Computed values

Crystal; Space group; System; Functional; Remark; Hole effective mass mh* harmonically averaged over directions [mₑ]
P2S5; Fdd2; -; PBEsol; doubtful; 1.278
Cd2Y2KCsN4; I-42m, No. 121; -1.6% biaxial strain parallel to (001); r²SCAN+rVV10; -; 1.499
GeSiO4; F-43m, No. 216; cell parameters taken from SnSiO4; PBE; doubtful; 1.899
AlBN2; P-6m2, No. 187; at 4 GPa; r2SCAN; -; 1.805